tetragonal MgGa2SnAs4 in No. 121, Li_Mg by r2SCAN+rVV10 with HSE06 band edges → ε(-1/0) − Ev 0.03 eV, Ec − ε(-1/0) 1.14 eV